First-principles data

| Compound | Space group | Method | Mean Bader basin volume (Ge) [Å³] | Mean Bader basin volume (Nb) [Å³] | Mean Bader basin volume (O) [Å³] |
|---|---|---|---|---|---|
| monoclinic GeNb2O6 | Cc, no. 9 | DFT-r2SCAN | 17.5 | 9.2 | 13.1 |